formula & space group & system & functional & remark & result & experiment \\
\hline
BeAg2Br4 & I-42m & - & SCAN+rVV10 & - & electron band mass 0.30 mₑ & - \\
AgLa2C3O9F & P-6m2 & - & r2SCAN & - & softest optical mode frequency at q = 0 (negative if unstable) 67.10 1/cm; ε∞ (isotropic average) 3.250; directionally averaged long-wavelength refractive index 1.803; ne − no -0.190 & - \\
TiNi2 & Fd-3m & - & r2SCAN+rVV10 & - & E_f -0.4 eV/atom & - \\
TiNi2Pt2 & C2/m & - & EAM (force field) & - & Voigt–Reuss–Hill shear modulus 49.48 GPa; VRH-averaged elastic modulus E 136.9 GPa; max. Γ phonon freq. (computed cell) 284.1 1/cm; mixing enthalpy with respect to I4/m TiNi4 and I4/m TiPt4 -105.8 meV/atom; Poisson's ratio (Voigt–Reuss–Hill average) 0.383; longitudinal acoustic velocity (polycrystalline average) 4.378 km/s & - \\
CuAu-ordered CuAlSe2 & - & - & MS2 & doubtful: it includes the strain energy of another functional's geometry & E_f -0.6 eV/atom & - \\
Ge3Si & P3m1 & -1% biaxial strain in the (0001) plane & PBEsol & - & E_strain 2.485 meV/atom; mean in-plane stress (negative in compression) -1.878 GPa & - \\
Be3MgSeTe3 & R3m & -2.4% uniaxial strain along [0001], other dimensions held & PBEsol & - & softest optical mode frequency at q = 0 (negative if unstable) 31.70 1/cm & - \\
LaTi2Si4 & I4/mmm & - & r2SCAN & - & E_f -0.5 eV/atom & - \\
Cd6SSeTe4 & P3m1 & - & PET-MAD-S 1.6 (machine-learned potential) & - & elastic constant C44 5.88 GPa; Poisson's ratio (Voigt–Reuss–Hill average) 0.393; longitudinal acoustic velocity (polycrystalline average) 3.116 km/s; polycrystalline shear wave velocity 1.309 km/s; ΘD (elastic) 138.3 K & - \\
ordered Rb2S0.5Se0.5 & P4/mmm & +1% biaxial strain in the (001) plane, other dimensions held & PET-MAD-S 1.6+D3(BJ) (machine-learned potential) & - & softest optical mode frequency at q = 0 (negative if unstable) 51.60 1/cm & - \\
L12 TiNi3 & Pm-3m & - & r2SCAN+SOC & - & calculated VBM–CBM gap 0.0 eV & - \\
ZnGe3O4 & Pmm2 & - & rVV10 & - & E_f -1.2 eV/atom & - \\
Al3NAs2 & I-4m2 & at 8 GPa & HSE06 & - & calculated VBM–CBM gap 1.2 eV & - \\
Al6WO12 & R-3 & at 4 GPa & PBEsol & without LO-TO splitting & top zone-centre optical mode 894 1/cm & - \\
AlB2-type MnB2 & P6/mmm & +3.38% shear strain between [0001] and [11-20] & HSE06 & - & net magnetic moment μ 0.0 Bohr magnetons per atom & unstrained MnB2 (AlB2 type, P6/mmm): saturation moment per atom 0.0833 μB (bulk magnetic measurements) \\
K3InP2 & Ibam & - & r2SCAN+D4+SOC & - & volume per atom 31 Å3/atom & - \\